| formula | case | theory | off-center displacement of Si [Å] |
|---|---|---|---|
| aluminum arsenide AlAs | Si-on-As substitution, charge state -1 | r2SCAN | 0.00 |